{"formula": "surface reaction SiHCl3_ad → SiHCl2_ad + Cl_ad on Si-terminated MoSi2(112) (tetragonal phase) in the presence of 14.5 coadsorbed F per nm²", "case": "simulation cell of 1.24 nm² in the surface plane", "xc": "harmonic transition-state theory on r²SCAN+rVV10//rev-vdW-DF2", "remark": "the same calculation in rev-vdW-DF2 missed its lab check on clean surfaces' barriers; the layer has a lower arrangement that the search missed; the surface itself rearranges; the layer rearranges into a higher form than its reference, and a lower one may exist; may include a further rebuilding of the surface", "decadic logarithm of the reactive sticking coefficient at 300 °C in the absence of blocking by the layer": -30.0}
{"formula": "RhCl(PF3)2(ads) → Rh(PF3)2(ads) + Cl(ads) on Rh(211) at an Al precoverage of 5.6 nm⁻²", "case": "simulation cell of 1.78 nm² in the surface plane", "xc": "harmonic transition-state theory on optB88-vdW//rev-vdW-DF2", "remark": "the same calculation in rev-vdW-DF2 missed its lab check on clean surfaces' barriers; may be too fast, as any rise to the separated fragments isn't counted", "log10 of the reactive sticking coefficient at 300 °C": 0.0}
{"formula": "reaction Sc(MeCp)3* → Sc(MeCp)2* + (MeCp)* on Al/Sc-terminated Al3Sc(111) precovered with 15.3 Al per nm²", "case": "simulation cell of 2.03 nm² in the surface plane", "xc": "harmonic transition-state theory on optB88-vdW//rev-vdW-DF2", "remark": "the same calculation in rev-vdW-DF2 missed its lab check on clean surfaces' barriers; the barrier may be too high, as the path starts above the reactants' lowest state; only an estimate, as no saddle converged; may be too fast, as any rise to the separated fragments isn't counted", "log10 of the reactive sticking coefficient at 300 °C": -2.5}
{"formula": "reaction O2* → 2 O* on Ru(10-15) precovered with 0.6 cymene per nm²", "case": "1.69 nm² cell, cymene: p-cymene", "xc": "harmonic transition-state theory on r²SCAN+rVV10//rev-vdW-DF2", "remark": "the same calculation in rev-vdW-DF2 missed its lab check on clean surfaces' barriers; the search may have missed a lower arrangement of the layer; any barrier to entering the layer is left out", "decadic logarithm of the reactive sticking coefficient at 300 °C in the absence of blocking by the layer": 0.0}
{"formula": "SiH3N(CH3)2* dissociation to SiH2N(CH3)2* and H* on the Ni/Si-terminated NiSi(111) surface at a preadsorbed PF3 coverage of 2.6 nm⁻²", "case": "simulation cell of 1.16 nm² in the surface plane", "xc": "harmonic transition-state theory on RPBE//rev-vdW-DF2", "remark": "the saddle has no imaginary mode on a rigid slab; the layer rearranges into a higher form than its reference, and a lower one may exist; may be too fast, as any rise to the separated fragments isn't counted", "decadic logarithm of the reactive sticking coefficient at 300 °C in the absence of blocking by the layer": -15.7}
{"formula": "bond scission (CH3)3CNH2(a) → CH3C(CH2)(CH3)NH2(a) + H(a) on Mo(110) with an ethylbenzene adlayer of 1.7 molecules/nm²", "case": "1.75 nm² cell, PhEt: ethylbenzene", "xc": "harmonic transition-state theory on optB88-vdW//rev-vdW-DF2", "remark": "the same calculation in rev-vdW-DF2 missed its lab check on clean surfaces' barriers; the layer rearranges into a higher form than its reference, and a lower one may exist; the search may have missed a lower arrangement of the layer; any barrier to entering the layer is left out; may be too fast, as any rise to the separated fragments isn't counted", "decadic logarithm of the reactive sticking coefficient at 300 °C in the absence of blocking by the layer": -1.6}
{"formula": "the reaction TiCpCl3* → TiCpCl2* + Cl* on Al-terminated γ-TiAl(110) precovered with 5.8 C2H5 per nm²", "case": "1.37 nm² cell", "xc": "harmonic transition-state theory on RPBE//rev-vdW-DF2", "remark": "the surface itself rearranges; the layer rearranges into a higher form than its reference, and a lower one may exist; may include a further rebuilding of the surface; a lower path, on which other bonds change too, may exist; may be too fast, as any rise to the separated fragments isn't counted", "decadic logarithm of the reactive sticking coefficient at 300 °C in the absence of blocking by the layer": -25.8}
{"formula": "reaction Ir(EtCp)(CO)2* → Ir(CO)2* + (EtCp)* on Ir(111) precovered with 5.6 CO per nm²", "case": "simulation cell of 1.61 nm² in the surface plane", "xc": "harmonic transition-state theory on RPBE//rev-vdW-DF2", "remark": "any barrier to entering the layer is left out; may be too fast, as any rise to the separated fragments isn't counted", "decadic logarithm of the reactive sticking coefficient at 300 °C in the absence of blocking by the layer": -14.8}
{"formula": "dissociation of SiH3CH3* into CH3* and SiH3* on the Si-terminated NiSi2(111) slab precovered by CH2CHCH2 at 5.2 per nm²", "case": "simulation cell of 1.15 nm² in the surface plane", "xc": "harmonic transition-state theory on optB88-vdW//rev-vdW-DF2", "remark": "the same calculation in rev-vdW-DF2 missed its lab check on clean surfaces' barriers; the layer has a lower arrangement that the search missed; the barrier may be too high, as the path starts above the reactants' lowest state; the layer rearranges into a higher form than its reference, and a lower one may exist; the search may have missed a lower arrangement of the layer", "decadic logarithm of the reactive sticking coefficient at 300 °C in the absence of blocking by the layer": -31.7}
{"formula": "reaction Ti(N(CH3)2)2Cl2* → Ti(N(CH3)2)Cl2* + N(CH3)2* on Al-terminated Al3Ti(110) precovered with 7.1 CH3 per nm²", "case": "simulation cell of 1.4 nm² in the surface plane", "xc": "harmonic transition-state theory on optB88-vdW//rev-vdW-DF2", "remark": "the same calculation in rev-vdW-DF2 missed its lab check on clean surfaces' barriers; the layer has a lower arrangement that the search missed; the layer rearranges into a higher form than its reference, and a lower one may exist; the search may have missed a lower arrangement of the layer; the layer is metastable; only an estimate, as no saddle converged; may be too fast, as any rise to the separated fragments isn't counted", "decadic logarithm of the reactive sticking coefficient at 300 °C in the absence of blocking by the layer": -30.9}
{"formula": "reaction Co(tmeda)Cl2* → CoCl2* + tmeda* on Si-terminated CoSi2(111) precovered with 8.1 H per nm²", "case": "1.49 nm² cell, tmeda: tetramethylethylenediamine", "xc": "harmonic transition-state theory on optB88-vdW//rev-vdW-DF2", "remark": "the same calculation in rev-vdW-DF2 missed its lab check on clean surfaces' barriers; the layer has a lower arrangement that the search missed; may be too fast, as any rise to the separated fragments isn't counted", "decadic logarithm of the reactive sticking coefficient at 300 °C in the absence of blocking by the layer": 0.0}
{"formula": "the reaction RuH2(PF3)4* → RuH(PF3)4* + H* on Al-terminated RuAl(100) precovered with 4.3 C2H5 per nm²", "case": "1.61 nm² cell", "xc": "harmonic transition-state theory on r²SCAN+rVV10//rev-vdW-DF2", "remark": "the same calculation in rev-vdW-DF2 missed its lab check on clean surfaces' barriers; the program warned about an electronic state; may be too fast, as any rise to the separated fragments isn't counted", "decadic logarithm of the reactive sticking coefficient at 300 °C in the absence of blocking by the layer": -10.9}
{"formula": "reaction Pt(CH3)3(Cp)* → Pt(cyclo[CCHCHCHCH])(CH3)3* + H* on Si-terminated PtSi(011) (axes b < a < c) precovered with 17.7 Pt per nm²", "case": "simulation cell of 1.58 nm² in the surface plane", "xc": "harmonic transition-state theory on rev-vdW-DF2", "remark": "this method missed its lab check on clean surfaces' barriers; the surface itself rearranges; may be too fast, as any rise to the separated fragments isn't counted", "log10 of the reactive sticking coefficient at 300 °C": 0.0}
{"formula": "Si3H8* → SiH3SiH2* + SiH3* on silicon-terminated C54-TiSi2(111) with 15.4 preadsorbed F/nm²", "case": "simulation cell of 1.36 nm² in the surface plane", "xc": "harmonic transition-state theory on rev-vdW-DF2", "remark": "this method missed its lab check on clean surfaces' barriers; the layer has a lower arrangement that the search missed; the surface itself rearranges; counts from the reactant's rearranged layer; the top may be too high, as its layer is in a higher form than the reactant's; may include a further rebuilding of the surface; only an estimate, as no saddle converged", "decadic logarithm of the reactive sticking coefficient at 300 °C in the absence of blocking by the layer": -28.3}
{"formula": "surface reaction Si2Cl6(a) → 2 SiCl3(a) on Si-terminated TaSi2 (10-12) precovered with 5.2 I per square nanometre", "case": "simulation cell of 1.53 nm² in the surface plane", "xc": "harmonic transition-state theory on RPBE//rev-vdW-DF2", "remark": "only an estimate, as no saddle converged; may be too fast, as any rise to the separated fragments isn't counted", "decadic logarithm of the reactive sticking coefficient at 300 °C in the absence of blocking by the layer": -24.9}
{"formula": "reaction Al(CH3CH(CH2)CH3)2(Me-amd)* → Al(CH3CH(CH2)CH3)2* + Me-amd* on Al-terminated θ-CuAl2(001)", "case": "Me-amd: N,N'-dimethylacetamidinate", "xc": "harmonic transition-state theory on r²SCAN+rVV10//rev-vdW-DF2", "remark": "the same calculation in rev-vdW-DF2 missed its lab check on barriers; the path may rise further; only an estimate, as no saddle converged", "log10 of the reactive sticking coefficient at 300 °C": -0.2}
{"formula": "elementary step Al(CH3)3* → Al(CH3)2* + CH3* on the Al/Rh termination of RhAl(110) in the presence of 15.8 preadsorbed Rh atoms/nm²", "case": "simulation cell of 1.01 nm² in the surface plane", "xc": "harmonic transition-state theory on RPBE//rev-vdW-DF2", "remark": "only an estimate, as no saddle converged; further bonds break past the saddle", "log10 of the reactive sticking coefficient at 300 °C": 0.0}
{"formula": "MoF4–F bond-breaking step MoF5* → MoF4* + F* on Si-terminated Mo3Si(110) with 5.9 CH3 nm⁻² preadsorbed", "case": "simulation cell of 1.35 nm² in the surface plane", "xc": "harmonic transition-state theory on optB88-vdW//rev-vdW-DF2", "remark": "the same calculation in rev-vdW-DF2 missed its lab check on clean surfaces' barriers; the surface itself rearranges; the layer rearranges into a higher form than its reference, and a lower one may exist; may be too fast, as any rise to the separated fragments isn't counted; further bonds break past the saddle", "decadic logarithm of the reactive sticking coefficient at 300 °C in the absence of blocking by the layer": 0.0}
{"formula": "the reaction HCl* → Cl* + H* on Al/Co-terminated CoAl(110) precovered with 7.7 Cl per nm²", "case": "0.91 nm² cell", "xc": "harmonic transition-state theory on rev-vdW-DF2", "remark": "this method missed its lab check on clean surfaces' barriers; any barrier to entering the layer is left out; the saddle is mainly another motion than the bond's breaking", "decadic logarithm of the reactive sticking coefficient at 300 °C in the absence of blocking by the layer": -2.8}
{"formula": "fragmentation of adsorbed W(CH3)6 into adsorbed W(CH2)(CH3)5 and one hydrogen adatom on the Si-terminated (112) face of tetragonal WSi2 with silicon predeposited at an areal density of 14.5 atoms/nm²", "case": "simulation cell of 1.24 nm² in the surface plane", "xc": "harmonic transition-state theory on rev-vdW-DF2", "remark": "this method missed its lab check on clean surfaces' barriers; the search may have missed a lower arrangement of the layer; a lower path, on which other bonds change too, may exist; the barrier may be too low, as DFT didn't follow the whole path; may be too fast, as any rise to the separated fragments isn't counted", "log10 of the reactive sticking coefficient at 300 °C": -14.5}